DFT results

Calculations on the etch step (*Si)2(*SiF)SiF + H2O(g) → (*Si)2SiF(OH) + *SiHF (H2O breaking the Si-Si dimer bond) on Si(100)-(2×1), with one F on each dimer atom (1.18 nm² cell) with transition-state theory on rev-vdW-DF2//r2SCAN+rVV10 (remark: r2SCAN+rVV10 missed its lab check on barriers) yield a log10 of the rate of passage through the TS in s⁻¹ per free site from the gas-phase reactant at 1 Torr and 25 °C of -8.1, a log10 of the rate of passage through the TS in s⁻¹ per free site from the gas-phase reactant at 1 Torr and 250 °C of -3.6, a log10 of the rate of passage through the TS in s⁻¹ per free site from the gas-phase reactant at 1 Torr and 600 °C of -1.1, a log₁₀[k(25 °C)/s⁻¹] for reaction from the adsorbed complex of -5.1, a log₁₀[k(250 °C)/s⁻¹] for reaction from the adsorbed complex of 2.1 and a log₁₀[k(600 °C)/s⁻¹] for reaction from the adsorbed complex of 5.9. With transition-state theory on rev-vdW-DF2//r2SCAN+rVV10, we obtain for the etch step (*O)3SiF + CF4(g) → (*O)2SiF2 + *OCF3 (CF4 breaking the Si-O back bond) on α-cristobalite SiO₂(101) surface with a coverage of 4.9 F/nm² (simulation cell of 1.63 nm²) (remark: r2SCAN+rVV10 missed its lab check on barriers) a log10 of the rate of passage through the TS in s⁻¹ per free site from the gas-phase reactant at 1 Torr and 25 °C of -49.9, a log10 of the rate of passage through the TS in s⁻¹ per free site from the gas-phase reactant at 1 Torr and 250 °C of -27.5, a log10 of the rate of passage through the TS in s⁻¹ per free site from the gas-phase reactant at 1 Torr and 600 °C of -15.3, a log₁₀[k(25 °C)/s⁻¹] for reaction from the adsorbed complex of -42.3 and a log₁₀[k(250 °C)/s⁻¹] for reaction from the adsorbed complex of -19.1. With transition-state theory on HSE06-D3(BJ)//r2SCAN+rVV10, we obtain for the reaction SiH2Cl2(g) → SiHCl2* + H* (dissociative adsorption) at the two atoms of one dimer (bare Si and bare Si) on clean Si(001)-2×1, with one Ge atom in the nearest like top site that isn't bonded to the site (2.36 nm² cell) (remark: r2SCAN+rVV10 missed its lab check on barriers) a log rate (base 10, s⁻¹ per free site) with the gas at 1 Torr as the initial state, at 400 °C of 3.6, a log rate (base 10, s⁻¹ per free site) with the gas at 1 Torr as the initial state, at 600 °C of 3.1, a log rate (base 10, s⁻¹ per free site) with the gas at 1 Torr as the initial state, at 800 °C of 2.9, a log rate (base 10, s⁻¹ per free site) with the gas at 1 Torr as the initial state, at 1000 °C of 2.7, a lg(k/s⁻¹), adsorbed state → TS, at 400 °C of 10.0 and a lg(k/s⁻¹), adsorbed state → TS, at 600 °C of 10.5.